According to r2SCAN+rVV10, a 2D slab of CNb2Se2 (R-3m, #166) (3-layer) has a density of states within about 0.2 eV of the Fermi level of 0.231 states/eV per atom.